Substitutional indium on the titanium site (In<sub>Ti</sub>) in monoclinic ZrTiTe<sub>4</sub> in P2/m, No. 10 (1 in 4) was studied in rev-vdW-DF2, where its substitution energy E<sub>sub</sub> equals 2.18 eV.
Within hybrid DFT (HSE06), a tetragonal KLiS(100) slab in P4/nmm, No. 129 (17.1 Å film) is found to have an E<sub>vac</sub> − E<sub>VBM</sub> of 4.69 eV.